binary-encounter-Bethe (BEB) theory on G0W0 levels//ωB97X-D3(BJ) gives gaseous MgCp(NHtBu) (name: (tert-butylamido)(cyclopentadienyl)magnesium) (remark: not checked against measurements) an ionization rate constant Kiz for Maxwellian electrons at Te = 2 eV of 1.3e-15 m³/s, an ionization rate constant Kiz for Maxwellian electrons at Te = 3 eV of 8.2e-15 m³/s, an ionization rate constant Kiz for Maxwellian electrons at Te = 5 eV of 4.6e-14 m³/s and an ionization rate constant Kiz for Maxwellian electrons at Te = 10 eV of 2.2e-13 m³/s.
PBEsol predicts that the band of the Hf-F stretch of F bonded to two Hf (3 modes per cell) on amorphous HfO2 with 6.7 F per nm² (1.2 nm² cell) (remark: one small patch, and a learned potential made the glass) has a mean length of the bonds involved in the stretch of 2.080 angstrom.